GGA-PBE predicts that N_{O} (4-fold site) in monoclinic hafnium oxide (P2_1/c) (N doping level: 12.5%) has a net μ_spin per cell of 1 μ_B and a maximum site-projected spin moment of 0.566 μ_B.
DFT-LDA gives a neutral Al vacancy (site 3 of 6) in Al6P5As (P3m1) (48-atom cell) (remark: doubtful: the moment doesn't fit the electron count, so bands are partly filled on this k-mesh) a net μ_spin per cell of 1.127 μ_B and a maximum site-projected spin moment of 0.178 μ_B.
DFT-LDA gives Fe_{Ga} (site 1 of 3) in ordered Ga0.6Al0.4As (Cm) (on 1 of 9 sublattice sites) (remark: doubtful: the moment doesn't fit the electron count, so bands are partly filled on this k-mesh) a net μ_spin per cell of 3.83 μ_B and a maximum site-projected spin moment of 2.970 μ_B.
DFT-LDA predicts that a neutral P vacancy in xenotime YPO4 (I41/amd) (36-atom cell) has a net μ_spin per cell of 5 μ_B and a maximum site-projected spin moment of 1.332 μ_B.
LDA+U gives neutral V_{F} in rutile nickel fluoride (P4_2/mnm) (simulation box of 24 atoms) a net μ_spin per cell of 0.984 μ_B and a maximum site-projected spin moment of 1.827 μ_B.
GGA-PBE predicts that neutral V_{Mo} (next to 3 S and 3 Te) in W2Mo2S7Te (P3m1) (simulation box of 36 atoms) has a net μ_spin per cell of 0.080 μ_B and a maximum site-projected spin moment of 0.019 μ_B.
GGA-PBEsol predicts that Au_{Mg} (site 3 of 3) in Mg5ZnO6 (C2/m) (Au doping level: 10%) has a net μ_spin per cell of 0.999 μ_B and a maximum site-projected spin moment of 0.449 μ_B.
vdW-DF-C09 predicts that a neutral Ta vacancy in TaNbO5 (Pm) (28-atom cell) (remark: doubtful: the moment doesn't fit the electron count, so bands are partly filled on this k-mesh) has a net μ_spin per cell of 4.556 μ_B and a maximum site-projected spin moment of 1.098 μ_B.
DFT-LDA predicts that neutral V_{Ge} (site 1 of 2) in SnGe2SiO8 (Cmm2) (simulation box of 24 atoms) (remark: doubtful: the moment doesn't fit the electron count, so bands are partly filled on this k-mesh) has a net μ_spin per cell of 3.641 μ_B and a maximum site-projected spin moment of 0.638 μ_B.
HSE gives Al substituting for Si (next to 4 Si) in GeSi2 (P3m1) (1 in 16) (remark: doubtful) a net μ_spin per cell of 0.000 μ_B and a maximum site-projected spin moment of 0.000 μ_B.
GGA-PBEsol gives S_{Cl} in B1 lithium chloride (on 1 of 27 sublattice sites) a net μ_spin per cell of 1 μ_B and a maximum site-projected spin moment of 0.382 μ_B.
GGA-PBEsol predicts that neutral V_{Cd} in α-cadmium sulfate (Pmn2_1) (simulation box of 24 atoms) has a net μ_spin per cell of 2 μ_B and a maximum site-projected spin moment of 0.244 μ_B.